Calculated properties

WC-type NbN (space group P-6m2) (-0.5% biaxial strain in the (0001) plane) was studied in PET-MAD-S 1.6 (machine-learned potential), where its lowest zone-centre optic mode frequency (negative when imaginary) equals 502.9 cm-1. Within MACE-MPA-0 (machine-learned potential), AlGaTi2 (space group P4/mmm) (+0.75% isotropic strain within the (001) plane) is found to have a lowest zone-centre optic mode frequency (negative when imaginary) of 143.4 cm-1. Na2Li2Se3O (space group P3m1) was studied in MACE-MPA-0+D3(BJ) (machine-learned potential), where its lowest zone-centre optic mode frequency (negative when imaginary) equals -204.9 cm-1. Within PBE+D3(BJ), TaHfSe4 (space group P2/m) (-2.4% isotropic strain within the (100) plane) is found to have a lowest zone-centre optic mode frequency (negative when imaginary) of 83.21 cm-1. Within MACE-MPA-0 (machine-learned potential), Hf2ZrBa3O9 (space group Cmmm) is found to have a lowest zone-centre optic mode frequency (negative when imaginary) of 76.60 cm-1. Within MACE-MPA-0 (machine-learned potential), HgMgSeTe (space group R3m) (-4.5% [1-100] uniaxial strain) is found to have a lowest zone-centre optic mode frequency (negative when imaginary) of 34.90 cm-1. Within PBE, Sn2CGe (space group P-4m2) is found to have a lowest zone-centre optic mode frequency (negative when imaginary) of 66.64 cm-1. Al4Te2SeS (space group P3m1) ((0001) in-plane biaxial strain of +3%, no out-of-plane cell relaxation) was studied in CHGNet 0.3.0+D3(BJ) (machine-learned potential), where its lowest zone-centre optic mode frequency (negative when imaginary) equals 15.55 cm-1. Within SevenNet-0+D3(BJ) (machine-learned potential), Al2GaP3 (space group P3m1) (at the lattice parameters of GaAl2As3) is found to have a lowest zone-centre optic mode frequency (negative when imaginary) of 91.63 cm-1. Within PET-OMat-S+D3(BJ) (machine-learned potential), CdSiMoO6 (space group P312) is found to have a lowest zone-centre optic mode frequency (negative when imaginary) of 94.67 cm-1. ZrCl4 (space group P2/c) (+2.4% [100] uniaxial strain) was studied in PBE+D3(BJ), where its lowest zone-centre optic mode frequency (negative when imaginary) equals 37.02 cm-1, its orientationally averaged electronic relative permittivity ε_r,∞ equals 3.334 and its directionally averaged long-wavelength refractive index equals 1.826. Within PET-MAD-S 1.6 (machine-learned potential), AlGaInSb3 (space group Imm2) (+1% [001] uniaxial strain) is found to have a lowest zone-centre optic mode frequency (negative when imaginary) of 46.94 cm-1. Ti2ThO6 (space group C2/c) (-0.5% [010] uniaxial strain) was studied in r2SCAN, where its lowest zone-centre optic mode frequency (negative when imaginary) equals 77.64 cm-1, its orientationally averaged electronic relative permittivity ε_r,∞ equals 5.242 and its directionally averaged long-wavelength refractive index equals 2.290. A 2D form of C (both in-plane lattice constants changed by -1.2%) was studied in LCBOP (force field), where its lowest zone-centre optic mode frequency (negative when imaginary) equals 809.9 cm-1. SnHf2GeO8 (space group Immm) (7.5 GPa) was studied in MACE-MPA-0 (machine-learned potential), where its lowest zone-centre optic mode frequency (negative when imaginary) equals 46.44 cm-1. RbPbI3 (space group Cmcm) was studied in PET-MAD-S 1.6 (machine-learned potential), where its lowest zone-centre optic mode frequency (negative when imaginary) equals 21.45 cm-1. Within optB88-vdW, δ1-MoN is found to have a lowest zone-centre optic mode frequency (negative when imaginary) of 465.5 cm-1. In4AsN3 (space group P-43m) (+0.75% [111] uniaxial strain) was studied in GFN1-xTB (tight binding), where its lowest zone-centre optic mode frequency (negative when imaginary) equals 47.66 cm-1. InGa3As3Sb (space group Amm2) (+4.5% shear strain between [010] and [100]) was studied in PBEsol, where its lowest zone-centre optic mode frequency (negative when imaginary) equals 43.38 cm-1. RuReTi2 (space group Fm-3m) was studied in PBE, where its lowest zone-centre optic mode frequency (negative when imaginary) equals 173.1 cm-1. SiSn (space group Pmma) (+1.5% isotropic strain within the (001) plane) was studied in GFN1-xTB (tight binding), where its lowest zone-centre optic mode frequency (negative when imaginary) equals 18.62 cm-1. WTi (space group Pm-3m) (ε = +2.4% along [111], all other strain components zero) was studied in PBE, where its lowest zone-centre optic mode frequency (negative when imaginary) equals 225.6 cm-1. NiCoSi4 (space group P4/mmm) (6 GPa) was studied in GFN1-xTB (tight binding), where its lowest zone-centre optic mode frequency (negative when imaginary) equals 30.66 cm-1. MoNbVSi6 (space group P2) was studied in SevenNet-l3i5 (machine-learned potential), where its lowest zone-centre optic mode frequency (negative when imaginary) equals 111.5 cm-1.